bare Co(0001), reaction Si(nPr)(OMe)3 → C6H15O3Si* + H* (by C-H scission; Si(nPr)(OMe)3 = trimethoxy(propyl)silane), 1.47 nm² cell, gas at 10 Pa
functional: transition-state theory on rev-vdW-DF2//r2SCAN+rVV10
remark: this method missed its lab check on sticking probabilities
Arrhenius activation energy for reaction from the adsorbed state (250 °C): 0.65 eV
log10 k_fwd (k_fwd in s⁻¹, adsorbed reactant) at 250 °C: 6.4
log10 of the reverse rate constant in s⁻¹ at 250 °C: 6.0
log10 of the reaction probability per surface collision at 250 °C: -3.0